α-quartz SiO2(0001) carrying 9.7 F per nm², etch step (*O)SiF3 + Cl(g) → *O• + SiClF3(g) (Cl• breaking the last Si-O back bond, from the Si side; once the site has reacted with 1 HF), 1.44 nm² surface cell / transition-state theory on RPBE//r2SCAN+rVV10 (remark: r2SCAN+rVV10 missed its lab check on barriers; semilocal DFT tends to lower or remove radicals' barriers; without the halogen atom's spin-orbit coupling) / log10 of the gas-surface reaction rate per open site in s⁻¹ at 1 Torr and 25 °C, gas phase as the initial state -16.3 / log10 of the gas-surface reaction rate per open site in s⁻¹ at 1 Torr and 250 °C, gas phase as the initial state -7.5 / log10 of the gas-surface reaction rate per open site in s⁻¹ at 1 Torr and 600 °C, gas phase as the initial state -2.8
H-terminated InN(0001) apart from the reaction site, reaction Ga(CH3)3(g) + NH2* → NH(Ga(CH3)2)* + CH4(g) (exchange with a surface group; the two bonds swap partners) at a surface In atom, H on 3 of every 4 surface atoms, including a neighbouring In, 1.30 nm² slab cell / transition-state theory on HSE06-D3(BJ)//r2SCAN+rVV10 (remark: not checked against measurements; other bonds change too; the surface rearranged as it relaxed) / common logarithm of the barrier-crossing frequency per free site, in s⁻¹, from the gas at 1 Torr and 400 °C -2.4 / common logarithm of the barrier-crossing frequency per free site, in s⁻¹, from the gas at 1 Torr and 550 °C -1.9 / common logarithm of the barrier-crossing frequency per free site, in s⁻¹, from the gas at 1 Torr and 700 °C -1.5
otherwise Cl-covered Ge(001)-2×1, reaction SiH3CH3(g) → SiH3* + CH3* (dissociative adsorption) at the two atoms of one dimer (bare Ge and bare Ge), 2.56 nm² cell / transition-state theory on RPBE//r2SCAN+rVV10 (remark: r2SCAN+rVV10 missed its lab check on barriers; a higher saddle may lie on the way) / common logarithm of the barrier-crossing frequency per free site, in s⁻¹, from the gas at 1 Torr and 300 °C -13.9 / common logarithm of the barrier-crossing frequency per free site, in s⁻¹, from the gas at 1 Torr and 400 °C -11.6 / common logarithm of the barrier-crossing frequency per free site, in s⁻¹, from the gas at 1 Torr and 500 °C -9.9
(2×1)-reconstructed Si0.5Ge0.5(100) surface with each dimer atom terminated by one fluorine atom, etch step (*Ge)(*Si)GeF2 + HF(g) → (*Ge)GeF3 + *SiH (HF breaking the Ge-Si back bond; once the site has reacted with 1 F2), Ge with initial-state bonds to F at 1.72 and 1.78 Å, to Si at 2.40 Å and to Ge at 2.43 Å, 2.40 Å bond cleaving, in a 1.22 nm² cell / transition-state theory on rev-vdW-DF2//r2SCAN+rVV10 (remark: r2SCAN+rVV10 missed its lab check on barriers; one random arrangement of the alloy) / log10 of the elementary-step rate per free surface site in s⁻¹ from the gas at p = 1 Torr and T = 25 °C -19.5 / log10 of the elementary-step rate per free surface site in s⁻¹ from the gas at p = 1 Torr and T = 250 °C -10.0 / log10 of the elementary-step rate per free surface site in s⁻¹ from the gas at p = 1 Torr and T = 600 °C -4.8 / log10 of the rate constant in s⁻¹ for reaction from the adsorbed state at 25 °C -16.5 / log10 of the rate constant in s⁻¹ for reaction from the adsorbed state at 250 °C -4.0 / log10 of the rate constant in s⁻¹ for reaction from the adsorbed state at 600 °C 2.7
hydroxylated (001) surface of anatase TiO2, bearing 4.7 terminal OH groups per square nanometre, reaction OH* + H2O2 → OOH* + H2O (surface group's replacement), 1.28 nm² surface cell / transition-state theory on rev-vdW-DF2//r2SCAN+rVV10 (remark: not checked against measurements; a higher saddle may lie on the way; the products lie above the transition state) / common logarithm of the barrier-crossing frequency per free site, in s⁻¹, from the gas at 1 Torr and 100 °C 2.2 / common logarithm of the barrier-crossing frequency per free site, in s⁻¹, from the gas at 1 Torr and 200 °C 1.9 / common logarithm of the barrier-crossing frequency per free site, in s⁻¹, from the gas at 1 Torr and 300 °C 1.8 / common logarithm of the barrier-crossing frequency per free site, in s⁻¹, from the gas at 1 Torr and 400 °C 1.7 / log10 of the rate constant in s⁻¹ from the adsorbed state at 100 °C 4.4 / log10 of the rate constant in s⁻¹ from the adsorbed state at 200 °C 6.2
4H-SiC(0001), with one H on each top Si atom, etch step (*C)3Si• + CF4(g) → (*C)3SiF + CF3(g) (the dangling bond taking F from CF4), 0.98 nm² cell / transition-state theory on HSE06-D3(BJ)//r2SCAN+rVV10 with a CCSD(T) cluster correction (remark: this method missed its lab check on barriers; on the hexagonally stacked one of this polytype's two terraces; semilocal DFT tends to lower or remove radicals' barriers) / log10 of the elementary-step rate per free surface site in s⁻¹ from the gas at p = 1 Torr and T = 25 °C -21.2 / log10 of the elementary-step rate per free surface site in s⁻¹ from the gas at p = 1 Torr and T = 250 °C -10.6 / log10 of the elementary-step rate per free surface site in s⁻¹ from the gas at p = 1 Torr and T = 600 °C -4.8 / log10 of the rate constant in s⁻¹ for reaction from the adsorbed state at 25 °C -12.9
otherwise H-terminated Ge(001)-(2×1), reaction SiH3Cl(g) → SiH3* + Cl* (dissociative adsorption; SiH3 goes to the Ge atom and Cl to the Sn atom) at neighbouring atoms of two dimers in one row (bare Ge and bare Sn), 2.56 nm² surface cell / transition-state theory on RPBE//r2SCAN+rVV10 (remark: r2SCAN+rVV10 missed its lab check on barriers) / common logarithm of the barrier-crossing frequency per free site, in s⁻¹, from the gas at 1 Torr and 300 °C -6.0 / common logarithm of the barrier-crossing frequency per free site, in s⁻¹, from the gas at 1 Torr and 400 °C -4.8 / common logarithm of the barrier-crossing frequency per free site, in s⁻¹, from the gas at 1 Torr and 500 °C -3.9
hydroxylated α-Al2O3(0001), with 15.3 bridging OH per nm², reaction O-WCl4* + H2O → O-WCl3(OH)* + HCl (co-reactant's ligand exchange; following O-H* + WCl5 → O-WCl4* + HCl; the grafted W is bonded to one O of the surface), 1.37 nm² cell / transition-state theory on RPBE//r2SCAN+rVV10 (remark: r2SCAN+rVV10 missed its lab check on barriers) / common logarithm of the barrier-crossing frequency per free site, in s⁻¹, from the gas at 1 Torr and 100 °C -4.4 / common logarithm of the barrier-crossing frequency per free site, in s⁻¹, from the gas at 1 Torr and 200 °C -3.1 / common logarithm of the barrier-crossing frequency per free site, in s⁻¹, from the gas at 1 Torr and 300 °C -2.2 / common logarithm of the barrier-crossing frequency per free site, in s⁻¹, from the gas at 1 Torr and 400 °C -1.6 / log10 of the rate constant in s⁻¹ from the adsorbed state at 100 °C 3.8 / log10 of the rate constant in s⁻¹ from the adsorbed state at 200 °C 5.6
amorphous HfO2 with 6.7 OH per nm², reaction O-TiCl3* + H2O → O-TiCl2(OH)* + HCl (co-reactant's ligand exchange; following O-H* + TiCl4 → O-TiCl3* + HCl; the grafted Ti is bonded to one O and one OH of the surface), 1.19 nm² cell / transition-state theory on RPBE//r2SCAN+rVV10 (remark: r2SCAN+rVV10 missed its lab check on barriers; one patch of a glass that a learned potential made) / common logarithm of the reaction rate in s⁻¹ per open site under 1 Torr of reactant gas at 100 °C -1.6 / common logarithm of the reaction rate in s⁻¹ per open site under 1 Torr of reactant gas at 200 °C -0.8 / common logarithm of the reaction rate in s⁻¹ per open site under 1 Torr of reactant gas at 300 °C -0.3 / common logarithm of the reaction rate in s⁻¹ per open site under 1 Torr of reactant gas at 400 °C 0.1 / log10 of the rate constant (s⁻¹) for reaction from the adsorbed state at 100 °C 6.9
NH2/NH-terminated β-Si3N4(10-10) (4.5 NH2/nm², 4.5 NH/nm²), etch step (*N)2SiF2 + HCl(g) → (*N)SiClF2 + *NH (HCl breaking the Si-N back bond; once the site has reacted with 1 HF), 1.32 nm² surface cell / transition-state theory on HSE06-D3(BJ)//r2SCAN+rVV10 (remark: r2SCAN+rVV10 missed its lab check on barriers; a higher saddle may lie on the way; the saddle covers only a later part of the step) / log10 of the elementary-step rate per free surface site in s⁻¹ from the gas at p = 1 Torr and T = 600 °C -5.4
Si(111), with one OH on each top Si atom, etch step (*Si)3Si(OH) + HCl(g) → (*Si)2SiCl(OH) + *SiH (HCl breaking the Si-Si back bond), 1.15 nm² cell / transition-state theory on r2SCAN+rVV10 (remark: this method missed its lab check on barriers; a higher saddle may lie on the way; a lower path may exist; the saddle covers only a later part of the step) / log10 of the elementary-step rate per free surface site in s⁻¹ from the gas at p = 1 Torr and T = 25 °C -11.3 / log10 of the elementary-step rate per free surface site in s⁻¹ from the gas at p = 1 Torr and T = 250 °C -5.4 / log10 of the elementary-step rate per free surface site in s⁻¹ from the gas at p = 1 Torr and T = 600 °C -2.1 / log10 of the rate constant in s⁻¹ for reaction from the adsorbed state at 25 °C -10.2 / log10 of the rate constant in s⁻¹ for reaction from the adsorbed state at 250 °C -0.1 / log10 of the rate constant in s⁻¹ for reaction from the adsorbed state at 600 °C 5.3
H-terminated AlN(0001) apart from the reaction site, reaction InCH3(g) + NH2* → NH(InH(CH3))* (insertion in a surface bond) at a surface Al atom, H on 3 of every 4 surface atoms, including a neighbouring Al, 1.00 nm² slab cell / transition-state theory on RPBE//r2SCAN+rVV10 (remark: not checked against measurements; a higher saddle may lie on the way; a lower path may exist; the path was followed in a higher electronic state; the surface rearranged as it relaxed) / common logarithm of the barrier-crossing frequency per free site, in s⁻¹, from the gas at 1 Torr and 1100 °C -1.9 / common logarithm of the barrier-crossing frequency per free site, in s⁻¹, from the gas at 1 Torr and 1350 °C -1.2 / common logarithm of the barrier-crossing frequency per free site, in s⁻¹, from the gas at 1 Torr and 1600 °C -0.6 / log10 of the rate constant in s⁻¹ from the adsorbed state at 1100 °C 2.9 / log10 of the rate constant in s⁻¹ from the adsorbed state at 1350 °C 4.5 / log10 of the rate constant in s⁻¹ from the adsorbed state at 1600 °C 5.7
hydroxylated (110) face of rutile SnO2 with 4.7 terminal OH and 4.7 bridging OH per nm², reaction O-SnBr3* + H2O → O-SnBr2(OH)* + HBr (co-reactant's ligand exchange; following O-H* + SnBr4 → O-SnBr3* + HBr; the grafted Sn is bonded to one O and one OH of the surface), 1.29 nm² surface cell / transition-state theory on RPBE//r2SCAN+rVV10 (remark: r2SCAN+rVV10 missed its lab check on barriers; sensitive to the slab's thickness) / common logarithm of the barrier-crossing frequency per free site, in s⁻¹, from the gas at 1 Torr and 100 °C -6.9 / common logarithm of the barrier-crossing frequency per free site, in s⁻¹, from the gas at 1 Torr and 200 °C -5.1 / common logarithm of the barrier-crossing frequency per free site, in s⁻¹, from the gas at 1 Torr and 300 °C -3.9 / common logarithm of the barrier-crossing frequency per free site, in s⁻¹, from the gas at 1 Torr and 400 °C -3.0
β-phase Ga2O3(010) surface after hydroxylation, with areal densities of 5.8 nm⁻² for terminal OH and 5.8 nm⁻² for bridging OH, reaction O-H* + GaMe2Cl → O-GaMeCl* + CH4 (first ligand exchange), 1.37 nm² surface cell / transition-state theory on ωB97M-V//r2SCAN+rVV10 (remark: r2SCAN+rVV10 missed its lab check on barriers; a lower path may exist) / common logarithm of the barrier-crossing frequency per free site, in s⁻¹, from the gas at 1 Torr and 300 °C 0.5 / common logarithm of the barrier-crossing frequency per free site, in s⁻¹, from the gas at 1 Torr and 400 °C 0.3 / log10 of the rate constant in s⁻¹ from the adsorbed state at 100 °C -6.0 / log10 of the rate constant in s⁻¹ from the adsorbed state at 200 °C -2.1 / log10 of the rate constant in s⁻¹ from the adsorbed state at 300 °C 0.5 / log10 of the rate constant in s⁻¹ from the adsorbed state at 400 °C 2.3
GaN(000-1) with adsorbed H, reaction GeH4(g) + H* → GeH3* + H2(g) (exchange with a surface group; the molecule's Ge atom gives one of its own H atoms to the leaving group, and takes the surface's) at a surface N atom, fractional H surface coverage 0.75, slab supercell with 1.05 nm² surface area per side / transition-state theory on rev-vdW-DF2//r2SCAN+rVV10 (remark: not checked against measurements; a lower path may exist) / common logarithm of the barrier-crossing frequency per free site, in s⁻¹, from the gas at 1 Torr and 700 °C -4.5 / common logarithm of the barrier-crossing frequency per free site, in s⁻¹, from the gas at 1 Torr and 900 °C -2.3 / common logarithm of the barrier-crossing frequency per free site, in s⁻¹, from the gas at 1 Torr and 1100 °C -0.8 / log10 of the rate coefficient in s⁻¹ for the barrier crossing out of an intermediate at 700 °C 0.1 / log10 of the rate coefficient in s⁻¹ for the barrier crossing out of an intermediate at 900 °C 2.5 / log10 of the rate coefficient in s⁻¹ for the barrier crossing out of an intermediate at 1100 °C 4.3
β-ZrF4(100), ligand transfer F* + HBr → Br* + HF, which hands Br to a top Zr atom (originally bonded to 6 F), 1.54 nm² cell / transition-state theory on ωB97M-V//r2SCAN+rVV10 (remark: r2SCAN+rVV10 missed its lab check on barriers; a barrierless path may exist; the products lie above the transition state) / log10 of the gas-surface reaction rate per open site in s⁻¹ at 1 Torr and 150 °C, gas phase as the initial state 0.6 / log10 of the gas-surface reaction rate per open site in s⁻¹ at 1 Torr and 250 °C, gas phase as the initial state 0.8 / log10 of the gas-surface reaction rate per open site in s⁻¹ at 1 Torr and 350 °C, gas phase as the initial state 1.1 / log10 of the rate constant (s⁻¹) from the adsorbed state at 150 °C 4.9 / log10 of the rate constant (s⁻¹) from the adsorbed state at 250 °C 6.4 / log10 of the rate constant (s⁻¹) from the adsorbed state at 350 °C 7.4
otherwise H-covered C(001)-2×1 (diamond), reaction H2O(g) → OH* + H* (dissociative adsorption) at the two atoms of one dimer (bare C and bare C), 1.01 nm² surface cell / transition-state theory on ωB97M-V//r2SCAN+rVV10 (remark: r2SCAN+rVV10 missed its lab check on barriers) / common logarithm of the barrier-crossing frequency per free site, in s⁻¹, from the gas at 1 Torr and 700 °C -1.3 / common logarithm of the barrier-crossing frequency per free site, in s⁻¹, from the gas at 1 Torr and 900 °C -0.6 / common logarithm of the barrier-crossing frequency per free site, in s⁻¹, from the gas at 1 Torr and 1100 °C -0.1 / log10 of the rate constant in s⁻¹ from the adsorbed state at 700 °C 6.0